Calculated properties

Crystal  Space group  Method  Mean density of states in a window of roughly ±0.2 eV centred on E_F [states/eV per atom]
GeSi5C2  P3m1  LDA  0.228